We ran r²SCAN ΔSCF on r²SCAN+rVV10 geometries on a C atom (in C4H8O; bonded to 3 H and C) of reacted butanal (turned into C4H9O2 (with OH from the slab, on Ti)) on TiN(111) with a complete O monolayer at the would-be N positions and 1/3 ML of H bound to O (surface coverage 1.08 nm⁻²) (remark: not checked against measurements; an idealized termination; other products may be lower; the hole is probably overscreened in this small cell) and found that its core-level C 1s binding-energy shift (relative to C bonded to 3 H and C in gaseous butanal, after adding the adsorbate-free surface's work function) is -1.69 eV and its final-state (screening) part of the C 1s shift (relative to C bonded to 3 H and C in gaseous butanal, after adding the adsorbate-free surface's work function) is -1.13 eV.
We ran B3LYP-D4/C-PCM on the first transition state in the aqueous cleavage of the Si-Ge bond of SiH(SiH3)2-GeH3 (a cluster model of SiGe) by water (3 further explicit waters, in pure water, direct path with no adduct; at this point: Si-O forms and Si-Ge breaks) and found that its Si-Ge distance (bond to the leaving group) is 3.015 Å, its magnitude of the imaginary frequency is 48 cm-1, its Si-O distance (forming bond) is 1.763 Å and its angle between the forming bond and the bond to the leaving group is 81 degrees.
We ran PBEsol with a finer k-mesh on r²SCAN+rVV10 geometries on a wurtzite-phase AlN(0001) layer between two nickel (111) contacts held at the same potential (thickness = 8 cation planes, misfit strain applied to the fcc Ni electrodes, abrupt interfaces and a single domain assumed) (remark: the same calculation in r2SCAN+rVV10 missed its lab check; includes any change in the interface's bonding) and found that its change in the electron barrier on polarization switching (pointing away from the electrode minus toward it) is -0.23 eV.
We ran RPBE//rev-vdW-DF2 on the surface step [AlH(acac)]_ads → [AlH]_ads + [acac]_ads on the Al/Co-terminated (110) facet of CoAl (acac: acetylacetonate) (remark: this method puts whole depositions too far uphill) and found that its reaction energy (each species adsorbed separately) is 2.05 eV.
We ran PBEsol on interstitial H at the metastable form of the coincidence interface of Si-terminated NiSi2(111) with O-terminated α-quartz SiO2(0001) (area per solute 0.88 nm², supercell with 7:4 surface cells, rotation angle 19.1°, in-plane strains in SiO2 of 2.4% and 2.4%) (remark: the same calculation in r2SCAN missed its lab check; an idealized interface, with no sites tried inside the SiO2; the partner has distorted; the clean interface may be only metastable; the fracture surfaces are metastable; the conductor would break within itself first; the bare oxygen-rich face may have a lower form) and found that its Rice-Wang change in the work of separation per solute atom (negative if embrittling) (solute on the NiSi2 fracture surface) is -0.43 eV.
We ran PBEsol on off-center substitutional Zr at the Co site in cobalt disilicide (CoSi2) in Fm-3m (remark: not checked against measurements) and found that its formation energy relative to that of Zr's most stable site (extreme Co-rich limit, where a native defect costs no energy) is 1.63 eV, its formation energy relative to that of Zr's most stable site (extreme Si-rich limit, where a native defect costs no energy) is 0.65 eV and its formation energy relative to that of Zr's most stable site (chemical potentials midway between their two extremes) is 1.08 eV.
We ran r2SCAN on an O atom (bonded to 3 Ga; 3.32 Å from the defect) at an O vacancy (charge 0; the missing O was bonded to 1 In, 1 Ga and 2 Zn; nearest metals In at 1.7 Å, Zn at 1.9 Å, Zn at 2.1 Å, Ga at 2.6 Å and In at 3.3 Å) in non-crystalline InGaZnO4 (remark: not checked against measurements; a learned potential made the glass; with the core hole its sign may differ) and found that its initial-state O 1s binding-energy shift (relative to its element's mean in the defect-free film) is 0.75 eV and its initial-state O 1s binding-energy shift (relative to the same atom without the defect) is -0.05 eV.
We ran r2SCAN on H at the Cu(111)/α-quartz SiO2(0001) coincidence interface with O-terminated SiO2 (area per solute 0.66 nm², supercell with 4:1 surface cells, rotation angle 0°, in-plane strains in SiO2 of 2.8% and 2.8%) (remark: not checked against measurements; an idealized interface, with no sites tried inside the SiO2; the conductor would break within itself first; the bare oxygen-rich face may have a lower form) and found that its free-surface segregation energy from an interstitial site in bulk Cu (negative if bound) (solute on the Cu fracture surface) is -1.31 eV.
When the (100) face of iridium with one oxygen atom incorporated substitutionally in its first atomic layer (O displaced from the lattice site after relaxation) is calculated with BEEF-vdW on rescaled rev-vdW-DF2 geometries (remark: the same calculation in rev-vdW-DF2 missed its lab check on pure metals; the real surface reconstructs, unlike this one; metastable, as the impurity lies lower away from the site), the substitution energy (O taken from gaseous H2O minus H2, Ir returned to solid Ir) is 1.11 eV and the segregation energy (from the like site 3.8 Å deep, negative if this site is favored) is -3.29 eV.
We ran optB88-vdW on rev-vdW-DF2 geometries on an ordered monolayer of the thiol C11H25NS (R-SH → RS* + H*, R = 11-aminoundecyl, H* on a surface anion) on bare monoclinic HfO2(-111) (remark: this kind of calculation missed its lab check; at one density or more, protons moved, so the layer isn't quite the equation's product) and found that its packing density with the lowest energy per molecule (out of 2.29 and 4.58) is 2.29 molecules/nm².
When O_C in 4H-silicon carbide in P6_3mc (polytype 4H, site C_h, q = +1, unpaired electrons: 1, N_def = 1E20 cm^-3, carrier scattering excluded, direction-averaged) is calculated with HSE06 (partly with r²SCAN force constants) + T-matrix and Boltzmann transport (remark: the same calculation in r2SCAN missed its lab check on dopants that give free carriers; leaves out scattering by the defect's spin or reorientation; from a small supercell, whose images affect the defect strongly), the lattice thermal conductivity at 300 K (with only the defect's mass change) is 467 W/(m K).
When an O atom (bonded to 1 In and 3 Zn; 2.82 Å from the defect) at interstitial H (charge +1; as a hydroxyl; nearest metals In at 2.6 Å, In at 2.7 Å, Zn at 2.7 Å, Zn at 2.8 Å and Zn at 3.0 Å) in amorphous InGaZnO_x (In/Ga/Zn molar ratio 2/1/2) is calculated with LAK on r²SCAN geometries (remark: such values missed their lab check; a learned potential made the glass), the quadrupole coupling C_Q of ¹⁷O is -2.97 MHz.
When SiCl/RuSi(110) (CsCl-type, Ru/Si-terminated) is calculated with RPBE//rev-vdW-DF2 (remark: the same calculation in rev-vdW-DF2 missed its lab check), the formation energy (against SiH4(g), HCl(g) and H2(g)) is -1.06 eV.
When atomic Cl adsorbed on Al-terminated θ-CuAl2(001) precovered with 8.2 Cl per nm² (cell cross-section 1.46 nm^2) is calculated with r²SCAN+rVV10//rev-vdW-DF2 (remark: the same calculation in rev-vdW-DF2 missed its lab check on clean surfaces; the surface itself rearranges), the adsorption energy (negative if bound) is -3.21 eV and the change in adsorption energy from the clean surface (positive if weaker) is 0.70 eV.
We ran r²SCAN+rVV10 on the reaction O-H* + O-Sn(NMe2)3* → (O)2Sn(NMe2)2* + HNMe2 (later ligand exchange; following O-H* + Sn(NMe2)4 → O-Sn(NMe2)3* + HNMe2; the grafted Sn is bonded to one O and one OH of the surface) on hydroxylated rutile SnO2(110) with 4.7 on-top OH and 4.7 bridging OH per square nanometre (periodic surface cell, 1.29 nm²) (remark: not checked against measurements; sensitive to the slab's thickness) and found that its reaction energy (to the separated products, at the best site found) is 0.34 eV.
We ran LAK ΔSCF on r²SCAN geometries on an O atom (bonded to 2 Al at 1.76 to 1.79 Å and 1 Ru at 2.12 Å; 2.2 Å into the amorphous Al2O3 from the electrode's outer plane) in a stack of amorphous Al2O3 layer contacted on both sides by Ru(0001) (remark: atoms' shifts narrowly missed their lab check; one small model of the interface; the stack has a lower, rebuilt form; the shift's zero is unsure by a few tenths of an eV) and found that its core-level O 1s binding-energy shift (relative to the mean line 3 to 5.5 Å from the metal in the amorphous Al2O3) is -1.34 eV.